orthorhombic SrCu5As3 (Cmcm) was studied in r²SCAN, where its lightness (L*) equals 68, its color coordinate a* equals -3, its b* coordinate in CIELAB colour space equals -6 and its chroma (C*ab) equals 7.
Within r²SCAN, monoclinic Sr2Pt2Zn3 (C2/m) is found to have a lightness (L*) of 79, a color coordinate a* of 0.00, a b* coordinate in CIELAB colour space of 13 and a chroma (C*ab) of 13.
Within r2SCAN+rVV10, orthorhombic NiHfTe (Cmcm) is found to have a lightness (L*) of 74, a color coordinate a* of -2, a b* coordinate in CIELAB colour space of 2 and a chroma (C*ab) of 3.
Within r²SCAN, tetragonal CaRu2Zn2C (P4/mmm) is found to have a lightness (L*) of 73, a color coordinate a* of 0.00, a b* coordinate in CIELAB colour space of -2 and a chroma (C*ab) of 2.